First-principles data

Formula & Symmetry & System & Functional & Remark & Surface energy [J/m²] \\
\hline
Li$_2$PdAl & No. 216 & (100) facet & r2SCAN & - & 1.09 \\
WAlGe & No. 43 & (110) facet & r2SCAN & - & 1.92 \\
LiHg$_2$InS$_4$ & No. 31 & (110) facet & r2SCAN+rVV10 & - & 0.36 \\
TlGa$_5$(OH)$_6$F$_{12}$ & No. 2 & (10$\bar{2}$) facet & r2SCAN & - & 0.53 \\
MoCd7As15Se & P1 & (100) surface & r2SCAN+rVV10 & - & 0.50 \\
Zn$_2$TeS & No. 8 & (11$\bar{3}$) facet & r2SCAN & - & 0.36 \\
Li$_7$BiS$_2$ & No. 12 & (100) facet & r2SCAN & - & 0.39 \\
Sc$_5$Ta$_6$N$_{12}$ & No. 166 & (0001) facet & PBEsol & - & 1.28 \\
MnGa$_2$O$_4$ & No. 148 & (11$\bar{2}$0) facet & r2SCAN+U & - & 1.07 \\
TaIr$_2$ & No. 62 & (210) facet & r2SCAN & - & 2.61 \\
KBiO(SO$_4$) & No. 2 & (110) facet & r2SCAN & - & 0.30 \\
LiSrLaTeO$_6$ & No. 7 & (101) facet & r2SCAN & perhaps lowered by a distortion & 0.98 \\
BaLuYSn$_2$Se & No. 59 & (001) facet & r2SCAN+rVV10 & - & 0.43 \\
Pd$_5$Ag$_4$Al & No. 65 & (010) facet & r2SCAN & - & 1.08 \\
Mg$_{13}$InTe$_7$Se$_7$ & No. 146 & (10$\bar{1}$7) facet & r2SCAN & - & 0.50 \\
Hf$_2$Ta$_4$Rh$_5$Ir$_2$Sb$_7$ & No. 1 & (1$\bar{1}$0) facet & r2SCAN & - & 1.71 \\
HfTa3Co2 & Fmm2 & (131) surface, no spin & r2SCAN & - & 2.61 \\
scheelite-type LuVO4 & I41/a & (114) surface & r2SCAN & - & 1.02 \\
SmRh$_2$Si$_2$ & No. 139 & (001) facet, another cut of the same face & r2SCAN & - & 1.67 \\
SnSb$_3$S$_3$Br$_5$ & No. 1 & (001) facet & r2SCAN+rVV10 & - & 0.23 \\
Ca$_4$SnSe$_2$S$_3$ & No. 166 & (0001) facet & r2SCAN & - & 0.21 \\
Mn$_2$Ga$_5$ & No. 127 & (310) facet & r2SCAN & - & 0.99 \\
Pb3Ir2S3 & R-3 & (11-20) surface & r2SCAN+rVV10 & may be polar & 1.11 \\
CaRh2Zn3 & P6/mmm & (11-20) surface & PBEsol & - & 1.43 \\